Computed values

DFT (PBEsol) predicts that Ti3IrN (space group #63) has an average volume per atom of 13.2 Å3/atom.

hybrid DFT (HSE06) gives AlSiO3(OH) (space group #14) a calculated band-gap energy of 8.09 eV.

r2SCAN+rVV10 gives LuRhGe2 (space group Cmcm) (no spin) a formation energy of -0.73 eV per atom.

DFT (r2SCAN) predicts that Y2Hf2N3 (space group C2/m) has a bulk elastic modulus of 166 GPa.

r2SCAN+rVV10 gives Zn3BeTe4 (space group #215) a volumetric mass density of 5.58 g/cm^3, an energy above the convex hull of competing phases of 12 meV/atom and a cohesive energy of the solid of 2.87 eV per atom.

DFT (r2SCAN) predicts that the (101) surface of CrB4 (space group Pnnm) (no spin) has an E_surf of 2.45 J/m².

DFT (r2SCAN) gives the (100) surface of V4Zn5 (space group #139) an E_surf of 1.79 J/m².

DFT (r2SCAN) predicts that WRu5Si4 (space group #166) has an average volume per atom of 13.0 Å3/atom.

diffusion Monte Carlo on cohesion (with LDA's fixed nodes, against r2SCAN) gives Ba3Ca2Si2N6 (space group #15) a DMC correction to E_coh of -0.08 eV per atom.

r2SCAN+DMFT at 600 K with J = 0 eV and a fixed double counting, paramagnetic predicts that HfNbC2 (space group #166) (j: 0.0, double counting: fixed, bands: r2scan, kelvin: 600) has a DMFT gap in the paramagnetic phase of 0.0 eV, a correlation-induced mass enhancement calculated with DMFT of 1.04, a Sommerfeld parameter γ per f.u. in dynamical mean-field theory (DMFT) of 2.9 mJ/(mol K²), a maximum persistent local magnetic moment along one axis in the paramagnetic state (DMFT) of 0.06 Bohr magnetons and a largest single-axis instantaneous local moment from dynamical mean-field theory of 1.575 Bohr magnetons.

DFT (r2SCAN) predicts that HfZr2N4 (space group #63) has a magnetic moment per atom of 0.00 μB/atom.

r2SCAN+rVV10 gives RbNaPbO3 (space group #15) a formation energy of -1.44 eV per atom.